## 4H-silicon carbide in P6_3mc, hexagonal, Ge_Si–F_C complex, 4H polytype, charge 0, spin 1/2, on the hexagonal site of Si and the quasi-cubic site of C, about C1 symmetry, nucleus: Si with 4 C at 1.86 to 1.89 Å, 3.33 Å from the atom with the most spin
PBEsol on HSE06 geometries results
remark: the isotropic part lacks core polarization
isotropic ²⁹Si hyperfine coupling a: -38.6 MHz
axial ²⁹Si hyperfine coupling b (A∥ = a + 2b): -3.23 MHz

## zinc blende SiGe in F-43m, cubic, V_Si–Ga_Si complex, an ordered alloy, charge 0, spin 1/2, about C1 symmetry, nucleus: Si with 4 Ge at 2.38 to 2.40 Å, 2.4 Å from the atom with the most spin
PBEsol on HSE06 geometries results
remark: the isotropic part lacks core polarization
isotropic ²⁹Si hyperfine coupling a: -8.01 MHz
axial ²⁹Si hyperfine coupling b (A∥ = a + 2b): -3.26 MHz

## α-quartz SiO2 in P3221, Mg on Si's site next to S on O's site, charge +1, spin 1/2, about C1 symmetry, nucleus: Si with 3 O at 1.59 to 1.61 Å and 1 S at 2.32 Å, 2.32 Å from the atom with the most spin
DD-PBE0 on HSE06 geometries results
remark: this charge is never the stable one; the isotropic part lacks core polarization
isotropic ²⁹Si hyperfine coupling a: 18.0 MHz
axial ²⁹Si hyperfine coupling b (A∥ = a + 2b): -0.88 MHz

## β-Si3N4 in P63/m, Pb on Si's site, charge -1, spin 1/2, about Cs symmetry, nucleus: Si with 4 N at 1.66 to 1.77 Å, 3.08 Å from the atom with the most spin, mean of 2 alike
DD-PBE0 on HSE06 geometries results
remark: this charge is never the stable one; the isotropic part lacks core polarization
isotropic ²⁹Si hyperfine coupling a: 5.38 MHz
axial ²⁹Si hyperfine coupling b (A∥ = a + 2b): -1.22 MHz

## diamond cubic silicon in Fd-3m, cubic, Na_i–Zn_Si complex, charge 0, spin 1/2, about Cs symmetry, nucleus: Si with 3 Si at 2.33 to 2.41 Å, 1 Zn at 2.71 Å and 1 Na at 2.77 Å, with the most spin
PBEsol on HSE06 geometries results
remark: probably depends on the cell's size; the isotropic part lacks core polarization
isotropic ²⁹Si hyperfine coupling a: -69.1 MHz
axial ²⁹Si hyperfine coupling b (A∥ = a + 2b): -24.2 MHz